First-principles data

When P63mc PbI2(0001) [4H polytype] on P63/mmc WSe2(0001) is calculated with r2SCAN+rVV10, the W_sep is 0.231 J/m2, the minimum interfacial distance is 3.75 Å and the potential step due to the interface dipole is -0.0266 eV.

We ran r2SCAN+rVV10 on Pm-3m RuAl(110) on Fm-3m RbI(110) (remark: this method failed a lab check: work of separation) and found that its W_sep is 0.598 J/m2.